Simulation summary

r²SCAN+rVV10 gives H2O adsorbed on a full inhibitor layer of butylphosphonic acid (bound by BuPO3H2 + OH* → PC4H10O3* + H2O; 3.3 per nm²) on a-HfO2 with an OH site density of 6.7 sites/nm² (lateral cell area: 1.19 nm²) (remark: includes a rearrangement of the surface; one patch of a glass that a learned potential made) a nearest-neighbor distance from the molecule's O to surface Hf of 2.22 Å, a nearest-neighbor distance from the molecule's H to surface O of 1.46 Å, a nearest-neighbor distance from the molecule's H to surface P of 2.56 Å, a largest relative O–H bond length change (elongation) in the adsorbed molecule of 7 % and a q_Bader of the adsorbed molecule of -0.01 e.